Formula  Space group  Functional  Result
Cr3W  Fm-3m  r2SCAN  mean W Bader volume 18.6 Å^3; mean Cr Bader volume 11.6 Å^3
ordered MgSnAs0.5P1.5  C2  r2SCAN+rVV10 shifted to the HSE06 gap  calculated excess of the optical onset over the energy gap 0.10 eV; direct absorption edge (α = 10 μm⁻¹) 2.68 eV; coefficient of direct absorption for 589 nm light 2.2 per μm; ideal PCE at 0.5 μm absorber thickness (direct transitions only) 21.4 %